{"compound": "a vacancy of O at the 180° domain wall on (100) in polar orthorhombic (Pca21) HfO2", "system": "with the tetragonal pattern reversed and the polar layers in register, charge +2, defect at (0.25, 0.25, 0.25) of the non-polar parent's cell, 4-fold O site, one defect per 51 Å² of wall", "method": "HSE06 on r²SCAN+rVV10 geometries", "remark": "not checked against measurements; uncorrected for its images' field, which can attract the wall", "magnitude of the energy change of the defect from one domain to the other [eV]": 0.008}
{"compound": "CCHC(C)CO on Ru(10-11)", "method": "optB88-vdW//rev-vdW-DF2", "remark": "the same calculation in rev-vdW-DF2 missed its lab check", "E_form (ref. CH4(g), H2O(g), H2(g)) [eV]": 5.52}
{"compound": "the reaction cyclo[C(CF3)CHC(CF3)OSiO]* → SiOC(CF3)(CHC(CF3)(O))* on Rh(111)", "method": "r²SCAN+rVV10//rev-vdW-DF2", "remark": "the same calculation in rev-vdW-DF2 missed its lab check; the slab's lower magnetic state isn't used", "Ea from the adsorbed reactant [eV]": 0.18}
{"compound": "interstitial oxygen just below the aluminum-terminated (110) surface of Al3Ti", "system": "weakest-bound O at 10.0 atoms/nm² (7/cell), most stable site at 2.15–5 Å depth, others still adsorbed", "method": "rev-vdW-DF2", "remark": "the layer reconstructs the surface, and other reconstructions may be lower", "maximum displacement of a substrate atom due to all O atoms in the supercell [Å]": 1.05, "E_strain of the host lattice (whole cell, due to all O atoms) [eV]": 2.29}
{"compound": "clean Cu(111) vs. a-Si3N4, σ(NH2) = 4.3 nm⁻², σ(NH) = 4.3 nm⁻²", "system": "initial uptake of tetrakis(tert-butoxo)hafnium after the inhibitor aniline (100 Pa; a layer with a one-molecule gap in each cell wherever it stays), gas-phase precursor at a pressure of 10 Pa", "method": "transition-state theory on r²SCAN+rVV10 (no better than guessing on published processes)", "remark": "this method missed its lab check on sticking probabilities; first steps on ideal surfaces, not a film's selectivity; one patch of a glass that a learned potential made; the slab has a lower form; this approach missed its lab check on selectivity; uptake on Cu(111) is rough", "log10 of the uptake rate ratio of Cu(111) to Si3N4 at 150 °C": -33.6, "log10 of the uptake rate ratio of Cu(111) to Si3N4 at 250 °C": -27.6}
{"compound": "V_O near the a-HfO2/a-InGa3Zn2O8 interface", "system": "z = 4.4 Å into a-HfO2 (z = 0 at interface 1), bonding neighbors: 3 Hf", "method": "HSE", "remark": "one site in one model; one charge is only metastable; this method missed its lab check", "ε(+1/0) − E_VBM, a-InGa3Zn2O8 [eV]": 4.50, "(+1/0) charge transition level below the CBM of amorphous InGa3Zn2O8 [eV]": -1.64, "ε(+1/0) − E_VBM, a-HfO2 [eV]": 3.97, "(+1/0) charge transition level below the CBM of amorphous HfO2 [eV]": 1.58}
{"compound": "Hf0.5Zr0.5O2:(Y,Ta) in the polar Pca2₁ phase, on 12.5% and 12.5% of cation sites respectively", "system": "fully relaxed, one Hf12Zr12Y4Ta4O64 special quasirandom structure (SQS), single-domain, x_1 along the long axis and x_3 along P, with P referenced to fluorite", "method": "GGA-PBEsol", "remark": "not checked against measurements", "d33 [pm/V]": -2.6, "d31 [pm/V]": -3.5, "d32 [pm/V]": -2.1, "d15 [pm/V]": -3.3, "d24 [pm/V]": 9.2, "d33,f with in-plane substrate clamping, along c [pm/V]": -4.37}
{"compound": "O-covered Mo(110) (0.50 ML, threefold sites, 2×1)", "system": "Cl atom (in Cl4Si2; bonded to Si; one of 4 alike) of reacted Si2Cl6 (split into Cl4Si2 (on O) and 2 × Cl (on Mo)), coverage 0.89 × 10¹⁴ cm⁻²", "method": "PBEsol ΔSCF on r²SCAN+rVV10 geometries", "remark": "its lab check passed, but had no case like this; other products may be lower", "BE(Cl 2p3/2) relative to the Fermi edge with single-line experimental calibration [eV]": 199.98}
{"compound": "SiO2/Si0.5Ge0.5(001) interface with the Si0.5Ge0.5 strained to Si", "system": "Si dangling bond (backed by two Si and one Ge, a centre of the Pb family) near the interface, 0.9 Å into the Si0.5Ge0.5 from interface 1, total charge +1, reaction: Si-H + H in a bond of the channel → bare Si + H2", "method": "r²SCAN", "remark": "one path at one site in one model; only H's modes are counted, with one too many at the saddle; the same calculation in HSE06 missed its lab check", "ΔZPE of the forward barrier for H [eV]": -0.064, "forward-barrier shift from zero-point motion with deuterium [eV]": -0.045, "ΔZPE of the reverse barrier with hydrogen [eV]": -0.023, "ZPE(transition state) − ZPE(final state) for deuterium [eV]": -0.017, "reaction-energy shift from zero-point motion for ¹H [eV]": -0.040, "difference in zero-point energy between products and reactants, with deuterium [eV]": -0.029}
{"compound": "Ni(110)/wz-AlN(0001)/Ni(110) heterostructure under short-circuit conditions", "system": "thickness = 8 cation planes, misfit strain applied to the fcc Ni electrodes, abrupt interfaces and a single domain assumed", "method": "PBEsol on r²SCAN+rVV10 geometries", "remark": "the same calculation in HSE06 missed its lab check", "φBn at the interface where P points from the electrode into the film [eV]": 2.85, "conduction-band offset from the electrode Fermi level (P toward the interface) [eV]": 2.33, "depth of the valence-band maximum below the electrode Fermi level (P away from the interface) [eV]": 1.35, "Φp (P pointing toward the interface) [eV]": 1.87}
{"compound": "an isolated pair of neutral H and Pt atoms", "system": "lowest electronic state found, relative to the separate atoms", "method": "scalar-relativistic LDA", "remark": "not checked against measurements; lacks spin-orbit coupling, which matters here", "potential energy of interaction with the atoms 0.45 Å apart [eV]": 180.1, "potential energy of interaction with the atoms 0.5 Å apart [eV]": 130.6, "potential energy of interaction with the atoms 0.6 Å apart [eV]": 70.24, "potential energy of interaction with the atoms 0.7 Å apart [eV]": 38.14, "potential energy of interaction with the atoms 0.8 Å apart [eV]": 20.15, "potential energy of interaction with the atoms 0.9 Å apart [eV]": 9.681}
{"compound": "AlN(10-10) with each surface Al terminated by one F and each surface N by one H", "system": "etch step *AlF + *NH + HCl(g) → *AlF-Cl + *NH-H (HCl splitting its H-Cl bond over AlF and NH), lateral cell size: 0.93 nm²", "method": "rev-vdW-DF2//r²SCAN+rVV10", "remark": "not checked against measurements", "activation energy from the adsorbed state [eV]": 2.17, "transition state energy ETS referenced to the free reactants [eV]": 1.80, "Ea,rev [eV]": 0.16}
{"compound": "pristine Co(0001)", "system": "ordered monolayer of the phosphonic acid C4H11O3P (R-PO(OH)2 → RPO3* + H2, R = butyl), packing density 3.17 molecules/nm², 1 per supercell", "method": "rev-vdW-DF2", "remark": "this kind of calculation missed its lab check", "monolayer thickness d between the uppermost atoms of the uncoated substrate and of the molecules, neglecting H [Å]": 4.9}
{"compound": "C-doped polar orthorhombic ZrO2 (Pca2₁) with C on 3.12% of cation sites", "system": "0 GPa, one Zr31CO64 quasirandom supercell, spatially uniform +P to −P switching, cross-plane oxygen motion through Pbcm", "method": "r²SCAN+rVV10", "remark": "not checked against measurements", "switching barrier Eb [meV per formula unit]": 188.8, "E_reversed − E_initial (dopants fixed in place) [meV per formula unit]": 0.0, "Ps = ΔP/2 along the c axis [μC/cm2]": 68.9}
{"compound": "an O vacancy in amorphous In-Ga oxide (In:Ga = 1:1)", "method": "HSE", "remark": "a learned potential made the glass; probably too shallow; leaves out levels buried in the valence band; some of its traps are shallow in r2SCAN, and may ionise in a larger cell", "σ(occupied KS defect level) over sites, q = 0 [eV]": 0.43}
{"compound": "Si-C bond breaking by OH⁻ in the water-solvated SiF3-CH3 cluster model of a low-permittivity organosilicate", "system": "1 M etchant, 3 more waters treated explicitly, associative channel", "method": "ωB97M-V/SMD//B3LYP-D4", "remark": "this method missed its lab check; the change with temperature is unreliable", "Gibbs free energy barrier at 80 °C (largest rise from the reactants or any preceding minimum) [kJ/mol]": 141.4, "log10 of the reaction rate per bond in 1/s from the Eyring equation at 80 °C with 1 M etchant": -8.1}
{"compound": "cleavage of the TiF–OH bond in gas-phase TiF(OH)", "method": "ωB97M-V//ωB97X-D3(BJ)", "remark": "not checked against measurements", "ΔE_diss(0 K) [eV]": 5.19}
{"compound": "monoclinic IGZO (InGaZnO4)", "space_group": "P2/m", "system": "vacancy-tungsten pair (V_{Zn}–W_{In}), Ga and Zn ordered in rows, charge +1, on the In site with 6 O at 2.17 to 2.23 Å, atom: W with 7 O at 1.82 to 2.39 Å, part of the defect", "method": "HSE06 ΔSCF on r²SCAN geometries", "remark": "such values missed their lab check, which had only other elements", "ΔEB(W 4f) relative to W_Ga (q = +3) [eV]": -0.87}
{"compound": "cubic silicon (Si)", "space_group": "Fd-3m", "system": "interstitial Ar at the intrinsic stacking fault on (111), net charge 0 e", "method": "HSE06 on r²SCAN geometries (VASP)", "remark": "not checked against measurements", "minimum segregation energy over the fault sites (E_seg < 0 when bound) [eV]": -1.677}
{"compound": "cubic elemental silver (Ag)", "space_group": "Fm-3m", "system": "Li on Ag's site at the intrinsic stacking fault on (111)", "method": "r²SCAN (VASP)", "V_rel (far from the fault) [Å3]": -1.8}
{"compound": "zinc-blende SiGe", "system": "carbon at an interstitial site (C_{i}), an ordered alloy, charge -1, spin 1/2, about Cs symmetry, nucleus: C with 2 Si at 1.78 Å and 1 Ge at 1.88 Å, part of the defect, 1.88 Å from the atom with the most spin", "method": "HSE", "atomic spin population (Voronoi partitioning) [electrons]": 0.017, "atomic s spin population ρs (PAW sphere) [electrons]": 0.001, "Np↑ − Np↓ in the atom's PAW sphere [electrons]": 0.006}
{"compound": "gas-phase dissociative electron attachment e⁻ + InMe(SiMe3) → InMe⁻ + SiMe3", "method": "ωB97M-V//ωB97X-D3(BJ)", "remark": "not checked against measurements", "thermochemical reaction threshold ΔE(0 K) [eV]": 1.03}
{"compound": "N2H4 adsorbed on a free monolayer of WSe2", "system": "coverage 0.66 per nm², intact", "method": "ωB97M-V//r²SCAN+rVV10", "remark": "not checked against measurements", "energy of adsorption, negative when adsorption is favorable [eV]": -0.29}
{"compound": "CHCHO(ads) → C2H2(ads) + O(ads) on the Ir(211) surface", "method": "rev-vdW-DF2", "breaking C-O bond distance at the TS [Å]": 1.89, "abs(ν_imag) at the TS, rigid slab [cm⁻¹]": 454, "transition-state net Bader charge of the adsorbate [e]": -0.82, "ΔE_ZPE‡ for the forward reaction [eV]": -0.05}